DFT results

| crystal | symmetry | method | unit-cell edge length a [Å] | length of lattice vector c [Å] |
|---|---|---|---|---|
| LaAuN | P4/nmm | r²SCAN | 3.672 | 8.164 |